According to DFT-PBE, PtTl4 (space group Im-3m) (3 GPa) has an electronic density of states near the Fermi level (within about 0.2 eV) of 0.593 states/eV per atom.
At the RPBE level, silver sesquioxide (space group Pn-3m) shows an electronic density of states near the Fermi level (within about 0.2 eV) of 0.762 states/eV per atom.
According to DFT-r2SCAN, NbW3CN3 (space group P3m1) has an electronic density of states near the Fermi level (within about 0.2 eV) of 0.370 states/eV per atom.
According to DFT (LDA), SiGe (space group R-3m) (in the unit cell of SiSn) has an electronic density of states near the Fermi level (within about 0.2 eV) of 0.025 states/eV per atom, a polycrystalline shear modulus in the Voigt-Reuss-Hill approximation of 42.33 GPa, an E_Hill of 80.32 GPa, a stiffness matrix element C11 of 87.16 GPa, a stiffness matrix element C12 of -0.89 GPa and a stiffness matrix element C13 of -7.68 GPa.
At the DFT-PBE level, LaNi3Sn2 (space group P6/mmm) shows an electronic density of states near the Fermi level (within about 0.2 eV) of 1.026 states/eV per atom.
According to DFT-PBEsol, La2CoTiO6 (space group P4/mmm) has an electronic density of states near the Fermi level (within about 0.2 eV) of 0.165 states/eV per atom and a spin polarization near the Fermi level of -2.00 %.
At the DFT (LDA) level, zirconium(III) chloride (space group P6_3/mcm) ([1-100] axis strained uniaxially by +1.5%) (remark: doubtful) shows an electronic density of states near the Fermi level (within about 0.2 eV) of 0.412 states/eV per atom.
According to DFT (LDA), PdNiGe2 (space group P21/m) (on the lattice of PdNiSi2) has an electronic density of states near the Fermi level (within about 0.2 eV) of 0.296 states/eV per atom.
At the DFT-r2SCAN level, PdSn4 (space group Ccce) ([001] axis strained uniaxially by -1.5%) shows an electronic density of states near the Fermi level (within about 0.2 eV) of 0.345 states/eV per atom, a strain energy of 1.381 meV atom⁻¹ and a uniaxial stress σ (positive in tension) of -0.954 GPa.
At the PBE+D3(BJ) level, Ga4AsSb3 (space group P-43m) (remark: doubtful) shows an electronic density of states near the Fermi level (within about 0.2 eV) of 0.021 states/eV per atom.
At the rev-vdW-DF2 level, Al2Ga2N3As (space group P3m1) shows an electronic density of states near the Fermi level (within about 0.2 eV) of 0.140 states/eV per atom.
According to DFT (LDA), PtCoNiSi6 (space group Imm2) has an electronic density of states near the Fermi level (within about 0.2 eV) of 0.154 states/eV per atom.
At the DFT-r2SCAN level, Au2Ge2Te5 (space group P-3m1) (remark: doubtful) shows an electronic density of states near the Fermi level (within about 0.2 eV) of 0.390 states/eV per atom.
According to DFT (LDA), Cr2Nb3N5 (space group P-6m2) has an electronic density of states near the Fermi level (within about 0.2 eV) of 0.430 states/eV per atom.
At the DFT-PBEsol level, LaFe2AsN (space group Cmcm) ((100)-plane biaxial strain: +2%, cell clamped out of plane) shows an electronic density of states near the Fermi level (within about 0.2 eV) of 0.617 states/eV per atom and an average in-plane stress (tensile positive) of 7.176 GPa.
According to DFT (LDA), MnP-type nickel monosilicide (space group Pnma) ([001] axis strained uniaxially by +2%) has an electronic density of states near the Fermi level (within about 0.2 eV) of 0.311 states/eV per atom.
At the DFT-PBEsol level, 2H-gold shows an electronic density of states near the Fermi level (within about 0.2 eV) of 0.299 states/eV per atom and a mean Fermi speed of 12.90 10⁵ m/s.
According to DFT-PBEsol, Li2NiAlO4 (space group C2/m) ((001) plane strained biaxially by +0.75%) has an electronic density of states near the Fermi level (within about 0.2 eV) of 0.232 states/eV per atom, a spin polarization near the Fermi level of 99.84 %, a maximum site-projected spin moment of 0.736 μ_B, a strain energy of 0.613 meV atom⁻¹ and an average in-plane stress (tensile positive) of 1.936 GPa.
At the DFT-PBEsol level, Ta2Te5 (space group I4/mmm) shows an electronic density of states near the Fermi level (within about 0.2 eV) of 0.640 states/eV per atom, a stiffness matrix element C11 of 61.76 GPa, a stiffness matrix element C12 of 63.92 GPa, a stiffness matrix element C13 of 28.78 GPa, a stiffness matrix element C33 of 37.05 GPa and a stiffness matrix element C44 of 6.18 GPa.
According to DFT-PBEsol, a sheet of MoReS2Se2 (isotropic in-plane strain of +1.5%) has an electronic density of states near the Fermi level (within about 0.2 eV) of 0.575 states/eV per atom.
According to DFT-PBEsol, MnVSi2 (space group P21) (-2.4% uniaxial strain along [010]) has an electronic density of states near the Fermi level (within about 0.2 eV) of 0.807 states/eV per atom, a spin polarization near the Fermi level of 5.14 %, a maximum site-projected spin moment of 0.703 μ_B, a strain energy of 7.436 meV atom⁻¹ and a uniaxial stress σ (positive in tension) of -8.051 GPa.
At the TPSS level, Ga2NP (space group P-3m1) (in the unit cell of Al2NP) shows an electronic density of states near the Fermi level (within about 0.2 eV) of 0.286 states/eV per atom and a mean Fermi speed of 10.30 10⁵ m/s.
At the DFT-PBEsol level, WMoIrCu (space group Pmm2) shows an electronic density of states near the Fermi level (within about 0.2 eV) of 0.663 states/eV per atom, a mean Fermi speed of 4.114 10⁵ m/s, a Drude ħω_p (rms average over x, y and z) of 5.028 eV and an orientation-averaged ρλ product of 9.392 10⁻¹⁶ Ω m².
According to DFT-PBEsol, YZnSn (space group Ima2) has an electronic density of states near the Fermi level (within about 0.2 eV) of 0.604 states/eV per atom.
At the optB88-vdW level, WV3Si2Ge2 (space group Pm) (under +1.5% shear between [010] and [100]) shows an electronic density of states near the Fermi level (within about 0.2 eV) of 0.656 states/eV per atom, a strain energy of -0.015 meV atom⁻¹ and a shear stress of 0.006 GPa.
At the PBEsol+D3(BJ) level, zinc metal (space group R-3m) shows an electronic density of states near the Fermi level (within about 0.2 eV) of 0.309 states/eV per atom.
According to DFT-r2SCAN, PdCoOSe (space group R3m) ([0001] axis strained uniaxially by +1.5%) has an electronic density of states near the Fermi level (within about 0.2 eV) of 0.512 states/eV per atom and a mean Fermi speed of 2.606 10⁵ m/s.
At the DFT (LDA) level, Pd2GeSi (space group Pmn21) (+1.5% biaxial strain in the (001) plane, other dimensions held) shows an electronic density of states near the Fermi level (within about 0.2 eV) of 0.236 states/eV per atom, a strain energy of 7.265 meV atom⁻¹ and an average in-plane stress (tensile positive) of 4.990 GPa.
At the DFT-PBE level, Co3PtSi4 (space group R3) (under +1.2% shear between [0001] and [1-100]) shows an electronic density of states near the Fermi level (within about 0.2 eV) of 0.451 states/eV per atom, a strain energy of 0.389 meV atom⁻¹ and a shear stress of 0.874 GPa.
According to DFT-PBEsol, In3O4Cl (space group P4/mmm) (remark: doubtful) has an electronic density of states near the Fermi level (within about 0.2 eV) of 0.038 states/eV per atom.
According to DFT-r2SCAN, HfWCSi (space group R3m) has an electronic density of states near the Fermi level (within about 0.2 eV) of 0.346 states/eV per atom and a mean Fermi speed of 4.053 10⁵ m/s.
According to DFT-r2SCAN, MoNbN2 (space group P4/mmm) has an electronic density of states near the Fermi level (within about 0.2 eV) of 0.578 states/eV per atom.